Relaxed structures from a DFT study of these cases:
- the reaction Hf(NH2)* + Cl* + NH3(g) → Hf(NH2)2* + HCl(g) at a top Hf atom (originally bonded to 4 O and 3 Cl) on chlorinated monoclinic HfO2(-111), with 9.2 Cl per nm²
- the reaction Hf(NH2)2* + 2 Cl* → Hf vacancy + HfCl2(NH2)2(g) at a top Hf atom (originally bonded to 4 O and 3 Cl) on chlorinated monoclinic HfO2(-111), with 9.2 Cl per nm²
- the reaction Hf* + 4 Cl* → Hf vacancy + HfCl4(g) at a top Hf atom (originally bonded to 4 O and 3 Cl) on chlorinated monoclinic HfO2(-111), with 9.2 Cl per nm²
- the reaction Hf* + 4 Cl* + 2 NH3(g) → Hf vacancy + HfCl2(NH2)2(g) + 2 HCl(g) at a top Hf atom (originally bonded to 4 O and 3 Cl) on chlorinated monoclinic HfO2(-111), with 9.2 Cl per nm²
- a top Hf atom (originally bonded to 4 O and 3 Cl) carrying 1 NH2 (the surface has 1 Cl fewer) on chlorinated monoclinic HfO2(-111), with 9.2 Cl per nm²
- a top Hf atom (originally bonded to 4 O and 3 Cl) carrying 2 NH2 (the surface has 2 Cl fewer) on chlorinated monoclinic HfO2(-111), with 9.2 Cl per nm²

They can include metastable forms and reference structures, such as a clean host or a free molecule. Learned potentials proposed many of the starting structures, and made any amorphous part.

A slab (22 Cl, 4 H, 36 Hf, 2 N and 60 O atoms), relaxed in r2SCAN+rVV10 with the first 42 atoms held:
124
Lattice="11.8704 0 0 -4.9449 11.0328 0 0 0 30" pbc="T T F"
Cl 4.511 2.11 6
Cl -1.092 5.788 6.001
Cl 5.171 9.465 6
Cl -0.351 2.509 6.469
Cl 5.913 6.187 6.468
Cl 0.31 9.863 6.469
Cl 7.944 3.608 6.684
Cl 2.34 7.286 6.684
Cl -3.265 10.963 6.684
Cl 7.888 0.628 6.99
Cl 2.283 4.305 6.99
Cl -3.322 7.982 6.99
O 10.39 0.469 8.192
Hf 9.594 2.335 8.177
O 4.785 4.146 8.191
Hf 3.989 6.012 8.177
O -0.821 7.824 8.192
Hf -1.616 9.69 8.177
Hf 3.752 2.41 8.281
Hf -1.853 6.087 8.281
Hf 4.413 9.765 8.281
O 4.139 0.48 8.472
O -1.466 4.158 8.473
O 4.799 7.835 8.473
Hf 6.124 0.074 8.667
Hf 0.519 3.752 8.666
Hf 6.784 7.429 8.666
O 1.78 2.051 8.759
O 8.045 5.729 8.76
O 2.44 9.406 8.759
Hf 0.452 0.42 8.874
Hf 6.717 4.098 8.874
Hf 1.112 7.775 8.874
O 5.896 2.092 9.122
O 0.29 5.77 9.121
O 6.556 9.447 9.121
O -0.585 2.196 9.509
O 5.681 5.873 9.509
O 0.076 9.551 9.509
O 8.383 2.891 9.671
O 2.777 6.569 9.671
O -2.828 10.246 9.671
O 3.754 2.925 10.39
O -1.839 6.594 10.389
O 4.421 10.284 10.38
O 6.619 0.188 10.746
O 7.29 7.546 10.739
O 1.019 3.873 10.751
O 0.23 0.293 10.986
O 6.488 3.958 10.984
O 0.894 7.648 10.987
Hf 5.432 2.03 11.276
Hf -0.157 5.715 11.28
Hf 6.105 9.377 11.27
O 4.852 7.765 11.423
O 4.189 0.406 11.452
O -1.408 4.088 11.46
Hf -0.275 2.316 11.627
Hf 5.997 5.984 11.618
Hf 0.38 9.668 11.634
Hf 8.528 3.486 11.672
Hf 2.93 7.16 11.675
Hf -2.687 10.835 11.676
O 4.067 5.365 11.833
O -1.546 9.049 11.834
O 9.673 1.685 11.858
Hf 8.421 0.057 11.96
Hf 2.819 3.746 11.983
Hf -2.795 7.413 11.976
O 1.744 1.834 12.308
O 8.029 5.485 12.278
O 2.414 9.184 12.303
O 7.226 1.906 12.506
O 1.645 5.593 12.526
O -3.982 9.271 12.506
O 4.481 2.819 12.888
O -1.089 6.549 12.876
O 5.155 10.178 12.871
O 6.146 6.576 13.588
O -0.157 2.878 13.667
O 0.533 10.261 13.663
O 8.838 3.556 13.757
O 3.279 7.298 13.757
O -2.375 10.962 13.762
O 8.001 0.007 14.129
O -3.235 7.341 14.11
O 2.376 3.697 14.171
Hf 1.546 1.683 14.427
Hf 7.788 5.365 14.444
Hf 2.238 9.034 14.428
O 0.186 0.075 14.515
Hf 7.705 2.034 14.544
O 6.45 3.734 14.517
O 0.89 7.431 14.487
Hf 2.18 5.74 14.585
Hf -3.539 9.36 14.575
O 4.153 5.309 14.845
O -1.525 8.971 14.82
Hf -1.101 7.049 14.934
Hf 5.155 10.738 14.929
O 9.655 1.625 14.995
Hf 4.484 3.37 14.97
O -2.114 5.299 15.041
Hf -0.729 10.783 15.141
O 3.435 1.636 15.213
Hf -1.36 3.447 15.164
Hf 5.039 7.165 15.17
O 4.133 9.024 15.218
N 6.706 8.598 15.832
Cl 6.026 1.374 16.233
N 6.551 5.932 16.239
Cl 0.36 5.245 16.28
H 7.385 8.03 16.353
Cl 0.394 2.273 16.616
H 6.35 9.211 16.583
Cl 0.902 9.446 16.628
H 6.153 5.089 16.655
Cl 8.51 3.391 16.822
Cl 3.028 6.93 16.817
Cl -2.732 10.57 16.799
H 7.128 6.316 16.986
Cl -2.165 7.28 17.194
Cl 4.173 3.725 17.361
Cl 5.124 10.842 17.377

A slab (22 Cl, 4 H, 36 Hf, 2 N and 60 O atoms), relaxed in r2SCAN+rVV10 with the first 42 atoms held:
124
Lattice="11.8704 0 0 -4.9449 11.0328 0 0 0 30" pbc="T T F"
Cl 4.511 2.11 6
Cl -1.092 5.788 6.001
Cl 5.171 9.465 6
Cl -0.351 2.509 6.469
Cl 5.913 6.187 6.468
Cl 0.31 9.863 6.469
Cl 7.944 3.608 6.684
Cl 2.34 7.286 6.684
Cl -3.265 10.963 6.684
Cl 7.888 0.628 6.99
Cl 2.283 4.305 6.99
Cl -3.322 7.982 6.99
O 10.39 0.469 8.192
Hf 9.594 2.335 8.177
O 4.785 4.146 8.191
Hf 3.989 6.012 8.177
O -0.821 7.824 8.192
Hf -1.616 9.69 8.177
Hf 3.752 2.41 8.281
Hf -1.853 6.087 8.281
Hf 4.413 9.765 8.281
O 4.139 0.48 8.472
O -1.466 4.158 8.473
O 4.799 7.835 8.473
Hf 6.124 0.074 8.667
Hf 0.519 3.752 8.666
Hf 6.784 7.429 8.666
O 1.78 2.051 8.759
O 8.045 5.729 8.76
O 2.44 9.406 8.759
Hf 0.452 0.42 8.874
Hf 6.717 4.098 8.874
Hf 1.112 7.775 8.874
O 5.896 2.092 9.122
O 0.29 5.77 9.121
O 6.556 9.447 9.121
O -0.585 2.196 9.509
O 5.681 5.873 9.509
O 0.076 9.551 9.509
O 8.383 2.891 9.671
O 2.777 6.569 9.671
O -2.828 10.246 9.671
O 3.754 2.925 10.395
O -1.838 6.594 10.392
O 4.424 10.28 10.384
O 6.619 0.197 10.743
O 7.292 7.542 10.745
O 1.02 3.871 10.753
O 0.226 0.288 10.99
O 6.495 3.961 10.988
O 0.885 7.647 10.982
Hf 5.429 2.038 11.278
Hf -0.153 5.712 11.288
Hf 6.106 9.369 11.274
O 4.858 7.759 11.433
O 4.185 0.41 11.451
O -1.408 4.083 11.457
Hf -0.271 2.316 11.628
Hf 5.993 5.988 11.637
Hf 0.373 9.674 11.618
Hf 8.534 3.471 11.665
Hf 2.923 7.153 11.662
Hf -2.691 10.835 11.677
O 9.678 1.675 11.848
O 4.067 5.367 11.81
O -1.546 9.049 11.832
Hf 8.418 0.058 11.958
Hf 2.815 3.758 11.994
Hf -2.782 7.413 11.981
O 1.748 1.829 12.302
O 8.046 5.476 12.284
O 2.397 9.19 12.274
O 7.234 1.906 12.511
O 1.653 5.609 12.514
O -3.984 9.263 12.509
O 4.491 2.835 12.892
O -1.091 6.531 12.886
O 5.131 10.135 12.891
O 6.153 6.523 13.628
O -0.15 2.884 13.66
O 3.286 7.326 13.733
O 0.516 10.268 13.655
O 8.854 3.558 13.759
O -2.384 10.949 13.761
O 7.987 0.005 14.127
O -3.232 7.334 14.127
O 2.367 3.694 14.161
Hf 1.542 1.684 14.42
Hf 7.805 5.349 14.394
Hf 2.197 9.053 14.38
O 0.178 0.07 14.51
O 6.481 3.719 14.526
O 0.894 7.433 14.518
Hf 7.725 2.024 14.559
Hf 2.194 5.745 14.622
Hf -3.548 9.358 14.576
O 4.175 5.288 14.751
O -1.525 8.966 14.821
O 9.694 1.595 14.917
Hf 5.146 10.701 14.938
Hf 4.498 3.37 14.964
Hf -1.104 7.042 14.97
O -2.131 5.29 15.102
Hf -0.74 10.779 15.143
O 3.444 1.625 15.168
Hf -1.351 3.435 15.171
Hf 4.908 7.202 15.164
O 4.011 9.028 15.315
N 6.638 8.633 15.773
Cl 5.989 1.427 16.26
Cl 0.392 5.226 16.295
H 7.213 7.929 16.253
N 3.176 6.739 16.443
Cl 0.392 2.253 16.612
Cl 6.581 5.84 16.628
H 6.344 9.213 16.577
Cl 0.98 9.47 16.627
Cl -2.732 10.564 16.801
Cl 8.597 3.24 16.854
H 3.336 5.924 17.042
H 2.739 7.452 17.018
Cl 3.806 3.7 17.307
Cl -1.96 7.322 17.253
Cl 5.109 10.866 17.383

A slab (22 Cl, 4 H, 36 Hf, 2 N and 60 O atoms), relaxed in r2SCAN+rVV10 with the first 42 atoms held:
124
Lattice="11.8704 0 0 -4.9449 11.0328 0 0 0 30" pbc="T T F"
Cl 4.511 2.11 6
Cl -1.092 5.788 6.001
Cl 5.171 9.465 6
Cl -0.351 2.509 6.469
Cl 5.913 6.187 6.468
Cl 0.31 9.863 6.469
Cl 7.944 3.608 6.684
Cl 2.34 7.286 6.684
Cl -3.265 10.963 6.684
Cl 7.888 0.628 6.99
Cl 2.283 4.305 6.99
Cl -3.322 7.982 6.99
O 10.39 0.469 8.192
Hf 9.594 2.335 8.177
O 4.785 4.146 8.191
Hf 3.989 6.012 8.177
O -0.821 7.824 8.192
Hf -1.616 9.69 8.177
Hf 3.752 2.41 8.281
Hf -1.853 6.087 8.281
Hf 4.413 9.765 8.281
O 4.139 0.48 8.472
O -1.466 4.158 8.473
O 4.799 7.835 8.473
Hf 6.124 0.074 8.667
Hf 0.519 3.752 8.666
Hf 6.784 7.429 8.666
O 1.78 2.051 8.759
O 8.045 5.729 8.76
O 2.44 9.406 8.759
Hf 0.452 0.42 8.874
Hf 6.717 4.098 8.874
Hf 1.112 7.775 8.874
O 5.896 2.092 9.122
O 0.29 5.77 9.121
O 6.556 9.447 9.121
O -0.585 2.196 9.509
O 5.681 5.873 9.509
O 0.076 9.551 9.509
O 8.383 2.891 9.671
O 2.777 6.569 9.671
O -2.828 10.246 9.671
O 3.755 2.918 10.392
O -1.841 6.6 10.391
O 4.428 10.284 10.391
O 6.623 0.196 10.745
O 1.02 3.863 10.748
O 7.291 7.554 10.746
O 0.229 0.288 10.988
O 6.492 3.958 10.989
O 0.887 7.647 10.984
Hf 5.441 2.029 11.271
Hf -0.156 5.713 11.285
Hf 6.099 9.377 11.29
O 4.188 0.408 11.449
O 4.851 7.763 11.42
O -1.409 4.088 11.457
Hf -0.274 2.314 11.623
Hf 5.995 5.992 11.628
Hf 0.38 9.672 11.621
Hf 8.528 3.487 11.675
Hf 2.926 7.148 11.663
Hf -2.685 10.831 11.668
O 9.676 1.688 11.846
O 4.068 5.356 11.813
O -1.544 9.049 11.836
Hf 8.433 0.061 11.974
Hf 2.814 3.748 11.983
Hf -2.79 7.409 11.98
O 1.748 1.819 12.309
O 8.032 5.495 12.282
O 2.412 9.185 12.275
O 7.233 1.903 12.521
O 1.641 5.589 12.505
O -3.972 9.273 12.527
O 4.489 2.815 12.886
O -1.095 6.539 12.886
O 5.145 10.164 12.906
O 6.139 6.581 13.597
O 0.534 10.264 13.65
O -0.135 2.895 13.654
O 3.266 7.284 13.723
O 8.838 3.572 13.758
O -2.362 10.949 13.769
O -3.236 7.362 14.145
O 3.052 11.026 14.146
O 2.37 3.68 14.167
Hf 1.537 1.679 14.422
Hf 7.775 5.379 14.444
Hf 2.228 9.032 14.374
O 0.195 0.05 14.546
O 6.468 3.724 14.537
O 0.893 7.42 14.519
Hf 7.735 2.022 14.561
Hf 2.179 5.734 14.604
Hf -3.478 9.376 14.579
O 4.172 5.258 14.753
O -1.489 8.973 14.823
O 9.708 1.618 14.878
Hf 4.499 3.337 14.935
Hf -1.094 7.039 14.966
Hf 5.132 10.703 15.014
Hf -1.36 3.447 15.141
O -2.128 5.305 15.074
O 3.433 1.626 15.198
Hf 4.93 7.095 15.196
O 4.069 8.964 15.248
Hf -0.699 10.791 15.15
Cl 6.003 1.398 16.246
N 6.567 5.96 16.233
Cl 0.387 5.191 16.287
Cl 6.651 8.806 16.288
N 3.144 6.701 16.439
Cl 0.34 2.205 16.621
Cl 1.007 9.447 16.619
H 6.243 5.115 16.703
Cl 8.534 3.338 16.81
Cl -2.609 10.581 16.843
H 7.141 6.439 16.925
H 2.708 7.426 17.001
H 3.295 5.894 17.051
Cl 9.45 0.011 17.341
Cl 4.09 3.751 17.349
Cl -1.963 7.296 17.256

A slab (22 Cl, 4 H, 36 Hf, 2 N and 60 O atoms), relaxed in r2SCAN+rVV10 with the first 42 atoms held:
124
Lattice="11.8704 0 0 -4.9449 11.0328 0 0 0 30" pbc="T T F"
Cl 4.511 2.11 6
Cl -1.092 5.788 6.001
Cl 5.171 9.465 6
Cl -0.351 2.509 6.469
Cl 5.913 6.187 6.468
Cl 0.31 9.863 6.469
Cl 7.944 3.608 6.684
Cl 2.34 7.286 6.684
Cl -3.265 10.963 6.684
Cl 7.888 0.628 6.99
Cl 2.283 4.305 6.99
Cl -3.322 7.982 6.99
O 10.39 0.469 8.192
Hf 9.594 2.335 8.177
O 4.785 4.146 8.191
Hf 3.989 6.012 8.177
O -0.821 7.824 8.192
Hf -1.616 9.69 8.177
Hf 3.752 2.41 8.281
Hf -1.853 6.087 8.281
Hf 4.413 9.765 8.281
O 4.139 0.48 8.472
O -1.466 4.158 8.473
O 4.799 7.835 8.473
Hf 6.124 0.074 8.667
Hf 0.519 3.752 8.666
Hf 6.784 7.429 8.666
O 1.78 2.051 8.759
O 8.045 5.729 8.76
O 2.44 9.406 8.759
Hf 0.452 0.42 8.874
Hf 6.717 4.098 8.874
Hf 1.112 7.775 8.874
O 5.896 2.092 9.122
O 0.29 5.77 9.121
O 6.556 9.447 9.121
O -0.585 2.196 9.509
O 5.681 5.873 9.509
O 0.076 9.551 9.509
O 8.383 2.891 9.671
O 2.777 6.569 9.671
O -2.828 10.246 9.671
O 3.769 2.92 10.354
O -1.883 6.579 10.416
O 4.45 10.282 10.384
O 6.624 0.195 10.734
O 0.988 3.862 10.725
O 7.287 7.536 10.762
O 0.234 0.273 10.998
O 6.502 3.987 10.961
O 0.878 7.64 10.997
Hf 5.467 2.012 11.233
Hf -0.189 5.701 11.268
Hf 6.11 9.374 11.276
O 4.854 7.759 11.429
O 4.216 0.409 11.496
O -1.412 4.083 11.541
Hf -0.273 2.294 11.647
Hf 5.97 5.97 11.569
Hf 0.402 9.645 11.644
Hf 8.516 3.481 11.725
Hf 2.911 7.187 11.718
Hf -2.67 10.818 11.678
O 4.052 5.377 11.831
O -1.553 9.033 11.804
Hf 8.39 0.093 11.939
O 9.669 1.696 11.865
Hf 2.784 3.771 11.904
Hf -2.793 7.423 12.029
O 1.791 1.83 12.257
O 2.477 9.198 12.251
O 7.936 5.494 12.415
O 7.237 1.989 12.459
O 1.566 5.562 12.473
O -3.959 9.255 12.564
O 4.522 2.915 12.78
O -1.113 6.544 12.912
O 5.17 10.18 12.888
O 0.511 9.999 13.63
O -0.174 2.669 13.674
O 3.007 7.221 13.767
O -2.319 10.977 13.78
O 8.878 3.583 13.941
O 8.014 0.06 14.003
O 2.532 3.722 14.024
Cl 5.764 6.684 14.019
O -3.227 7.308 14.226
Hf 1.532 1.668 14.392
Hf 2.251 9.016 14.471
O 0.247 0.082 14.578
Hf 7.833 5.35 14.575
Hf 1.901 5.674 14.55
O 5.641 1.385 14.701
Hf 7.599 1.966 14.687
Hf 4.537 3.139 14.74
O 6.468 3.847 14.688
Hf -3.454 9.379 14.655
Hf 5.095 10.654 14.847
O -1.471 8.935 14.877
O 0.065 5.064 15.011
Hf -1.06 6.95 14.988
O 0.917 7.455 15.066
Hf -0.637 10.883 15.1
O 9.624 1.544 15.32
Hf -1.278 3.46 15.261
O 3.332 1.698 15.427
O 3.855 9.28 15.53
O -2.293 5.289 15.658
Cl 6.562 8.915 16.242
Cl 3.689 5.112 16.274
Cl 0.725 2.514 16.59
Cl 1.039 9.967 16.678
Cl -2.547 10.492 16.9
Cl 7.14 2.104 17.105
Cl 7.217 5.795 17.058
N -1.519 7.353 17.169
H -2.172 8.136 17.243
N 9.937 3.427 17.417
H 9.035 2.932 17.456
H -0.677 7.69 17.631
H 10.558 2.918 18.038
Hf -2.218 5.478 17.961
Cl 0.06 5.326 18.668
Cl 8.676 5.616 20.068

A slab (22 Cl, 4 H, 36 Hf, 2 N and 60 O atoms), relaxed in r2SCAN+rVV10 with the first 42 atoms held:
124
Lattice="11.8704 0 0 -4.9449 11.0328 0 0 0 30" pbc="T T F"
Cl 4.511 2.11 6
Cl -1.092 5.788 6.001
Cl 5.171 9.465 6
Cl -0.351 2.509 6.469
Cl 5.913 6.187 6.468
Cl 0.31 9.863 6.469
Cl 7.944 3.608 6.684
Cl 2.34 7.286 6.684
Cl -3.265 10.963 6.684
Cl 7.888 0.628 6.99
Cl 2.283 4.305 6.99
Cl -3.322 7.982 6.99
O 10.39 0.469 8.192
Hf 9.594 2.335 8.177
O 4.785 4.146 8.191
Hf 3.989 6.012 8.177
O -0.821 7.824 8.192
Hf -1.616 9.69 8.177
Hf 3.752 2.41 8.281
Hf -1.853 6.087 8.281
Hf 4.413 9.765 8.281
O 4.139 0.48 8.472
O -1.466 4.158 8.473
O 4.799 7.835 8.473
Hf 6.124 0.074 8.667
Hf 0.519 3.752 8.666
Hf 6.784 7.429 8.666
O 1.78 2.051 8.759
O 8.045 5.729 8.76
O 2.44 9.406 8.759
Hf 0.452 0.42 8.874
Hf 6.717 4.098 8.874
Hf 1.112 7.775 8.874
O 5.896 2.092 9.122
O 0.29 5.77 9.121
O 6.556 9.447 9.121
O -0.585 2.196 9.509
O 5.681 5.873 9.509
O 0.076 9.551 9.509
O 8.383 2.891 9.671
O 2.777 6.569 9.671
O -2.828 10.246 9.671
O 3.77 2.922 10.348
O -1.877 6.585 10.416
O 4.45 10.29 10.383
O 6.626 0.195 10.735
O 0.987 3.858 10.729
O 7.287 7.548 10.754
O 0.231 0.275 10.999
O 6.492 3.981 10.962
O 0.882 7.646 10.997
Hf 5.469 2.005 11.224
Hf -0.189 5.704 11.262
Hf 6.115 9.378 11.278
O 4.845 7.764 11.392
O 4.212 0.399 11.479
O -1.411 4.088 11.54
Hf 5.967 5.973 11.558
Hf -0.278 2.297 11.664
Hf 8.514 3.494 11.725
Hf 2.916 7.193 11.714
Hf 0.396 9.65 11.653
Hf -2.673 10.81 11.688
O -1.547 9.027 11.82
Hf 8.395 0.098 11.936
O 9.662 1.706 11.869
Hf 2.782 3.76 11.897
O 4.058 5.366 11.85
Hf -2.808 7.432 12.024
O 1.79 1.816 12.266
O 2.47 9.207 12.266
O 7.936 5.516 12.37
O 7.233 1.99 12.462
O 1.57 5.568 12.457
O -3.955 9.259 12.565
O 4.49 2.843 12.776
O -1.103 6.55 12.919
O 5.169 10.189 12.884
O 0.496 10.03 13.649
O -0.183 2.655 13.693
O 3.031 7.218 13.758
O -2.293 10.935 13.797
O 8.887 3.611 13.935
O 8.034 0.09 14.011
O 2.531 3.731 14.016
Cl 5.788 6.802 13.961
O -3.209 7.332 14.205
Hf 1.527 1.647 14.393
O 6.425 3.876 14.519
Hf 7.783 5.378 14.546
Hf 1.899 5.682 14.512
Hf 2.259 9.026 14.462
O 0.255 0.061 14.576
Hf 7.624 2.007 14.659
Hf 4.53 3.144 14.717
Hf -3.42 9.374 14.703
Hf 5.104 10.673 14.844
O 5.687 1.423 14.859
O 0.051 5.041 14.951
Hf -1.053 6.917 14.962
O 0.919 7.46 14.977
O -1.448 8.892 15.04
Hf -0.62 10.887 15.157
Hf -1.29 3.495 15.312
O 9.645 1.571 15.36
O 3.336 1.696 15.397
O 3.882 9.274 15.5
O -2.376 5.356 15.657
Cl 3.712 5.126 16.255
Cl 6.569 8.949 16.28
Cl 0.745 2.477 16.583
N 7.099 5.726 16.653
Cl 1.135 10.008 16.679
H 6.677 6.636 16.832
H 6.399 5.04 16.92
Cl -2.537 10.537 16.903
Cl 7.42 2.632 17.048
N -1.604 3.771 17.53
Cl -0.697 6.755 17.542
Hf 8.906 5.509 17.841
H 9.914 2.93 17.982
H -0.712 3.954 17.981
Cl 8.413 7.616 18.816
Cl 8.204 4.407 19.79

A slab (22 Cl, 4 H, 36 Hf, 2 N and 60 O atoms), relaxed in r2SCAN+rVV10 with the first 42 atoms held:
124
Lattice="11.8704 0 0 -4.9449 11.0328 0 0 0 30" pbc="T T F"
Cl 4.511 2.11 6
Cl -1.092 5.788 6.001
Cl 5.171 9.465 6
Cl -0.351 2.509 6.469
Cl 5.913 6.187 6.468
Cl 0.31 9.863 6.469
Cl 7.944 3.608 6.684
Cl 2.34 7.286 6.684
Cl -3.265 10.963 6.684
Cl 7.888 0.628 6.99
Cl 2.283 4.305 6.99
Cl -3.322 7.982 6.99
O 10.39 0.469 8.192
Hf 9.594 2.335 8.177
O 4.785 4.146 8.191
Hf 3.989 6.012 8.177
O -0.821 7.824 8.192
Hf -1.616 9.69 8.177
Hf 3.752 2.41 8.281
Hf -1.853 6.087 8.281
Hf 4.413 9.765 8.281
O 4.139 0.48 8.472
O -1.466 4.158 8.473
O 4.799 7.835 8.473
Hf 6.124 0.074 8.667
Hf 0.519 3.752 8.666
Hf 6.784 7.429 8.666
O 1.78 2.051 8.759
O 8.045 5.729 8.76
O 2.44 9.406 8.759
Hf 0.452 0.42 8.874
Hf 6.717 4.098 8.874
Hf 1.112 7.775 8.874
O 5.896 2.092 9.122
O 0.29 5.77 9.121
O 6.556 9.447 9.121
O -0.585 2.196 9.509
O 5.681 5.873 9.509
O 0.076 9.551 9.509
O 8.383 2.891 9.671
O 2.777 6.569 9.671
O -2.828 10.246 9.671
O 3.765 2.905 10.393
O -1.88 6.576 10.418
O 4.454 10.274 10.377
O 6.615 0.195 10.727
O 0.997 3.855 10.736
O 7.289 7.535 10.757
O 0.238 0.28 10.997
O 6.498 3.977 10.957
O 0.877 7.64 10.995
Hf 5.456 2.019 11.261
Hf -0.194 5.706 11.281
Hf 6.127 9.367 11.272
O 4.212 0.417 11.527
O -1.423 4.082 11.545
O 4.872 7.759 11.455
Hf -0.27 2.3 11.624
Hf 5.975 5.966 11.552
Hf 0.4 9.647 11.644
Hf 8.507 3.465 11.721
Hf 2.914 7.19 11.703
Hf -2.674 10.813 11.688
O 4.046 5.378 11.783
O -1.554 9.038 11.803
Hf 8.39 0.081 11.914
O 9.671 1.685 11.853
Hf 2.81 3.771 11.955
Hf -2.78 7.42 12.043
O 2.464 9.207 12.235
O 1.782 1.831 12.296
O 7.925 5.487 12.393
O 7.219 1.956 12.461
O 1.586 5.561 12.462
O -3.964 9.258 12.556
O 4.614 2.975 12.879
O -1.1 6.556 12.919
O 5.169 10.163 12.881
O 0.51 10.019 13.639
O -0.188 2.712 13.654
O 3.03 7.254 13.739
O -2.34 10.955 13.784
O 8.763 3.501 13.898
O 8.028 0.027 13.99
Cl 5.663 6.466 14.044
O 2.558 3.74 14.077
O 8.578 7.322 14.2
Hf 1.493 1.65 14.403
Hf 1.903 5.708 14.53
Hf 2.25 9.014 14.462
O 0.23 0.064 14.588
Hf 7.84 5.348 14.565
Hf 7.637 1.888 14.69
Hf -3.449 9.351 14.681
O 5.649 1.392 14.834
Hf 5.103 10.629 14.833
Hf 4.515 3.13 14.899
O -1.477 8.912 14.89
O 0.117 5.048 15.049
O 0.929 7.471 15.024
Hf -1.05 6.931 15.069
Hf -0.662 10.859 15.106
Hf -1.275 3.495 15.183
O 9.677 1.538 15.293
O 6.566 3.761 15.274
O 3.279 1.678 15.384
O -2.256 5.267 15.358
O 3.833 9.299 15.564
Cl 6.53 8.842 16.218
Cl 3.607 5.343 16.29
Cl 0.577 2.507 16.617
N 7.343 5.753 16.733
Cl 0.995 9.935 16.706
H 6.486 6.296 16.843
N 7.525 1.714 16.909
Cl -2.588 10.5 16.871
H 6.777 1.074 17.165
H 8.077 6.277 17.217
H 8.388 1.348 17.293
Hf 7.072 3.755 17.545
Cl -1.358 7.16 17.456
Cl 4.815 2.824 17.655
Cl 9.576 3.633 17.69
Cl 6.967 4.254 19.813

A molecule (2 Cl, 4 H, 1 Hf and 2 N atoms), relaxed in r2SCAN+rVV10:
9
pbc="F F F"
Hf 0.421 0.284 -0.453
Cl 1.549 2.305 -0.102
Cl 0.91 -0.652 -2.543
N 0.851 -1.109 0.91
H 1.555 -1.829 0.819
H 0.43 -1.179 1.826
N -1.52 0.658 -0.184
H -1.963 1.564 -0.258
H -2.231 -0.04 -0.013
